Simulation summary

| formula | system | method | remark | quadrupole coupling C_Q of ¹⁷O [MHz] |
|---|---|---|---|---|
| a-InGaZnO$_{4}$ model prepared by cooling at 270 K/ps | O atom (bonded to 2 In and 2 Zn; 4.00 Å from the defect) at an O vacancy holding one H (charge -1; as H on metal; the missing O was bonded to 2 In, 1 Ga and 1 Zn; nearest metals In at 1.9 Å, Ga at 1.9 Å, Zn at 2.0 Å, In at 2.7 Å and Ga at 3.6 Å) | HSE06 on r2SCAN geometries | such values missed their lab check; a learned potential made the glass; it may ionize in a larger cell; metals trap two of the electrons, and in HSE06 such forms are almost never as stable as charge +1 | -3.69 |